Computed values

formula & space group & functional & remark & hole effective mass (harmonic mean over directions) [mₑ] \\
\hline
sodium orthogermanate (Na4GeO4) & P-1 & DFT-PBE & doubtful & 6.155 \\
BaSrSnTiO6 & Pmm2 & TPSS & doubtful & 1.108 \\